Simulation summary

crystal & space group & system & functional & result \\
\hline
CdBeSSe & No. 31 & (001) plane strained biaxially by +2.4%, remaining dimensions unchanged & r²SCAN+D4 & mean clamped-ion dielectric constant 5.608; directionally averaged long-wavelength refractive index 2.368 \\
Ca$_{2}$CdTeO$_{6}$ & No. 146 & - & PBEsol & mean atomic volume 13.2 Å^3/atom \\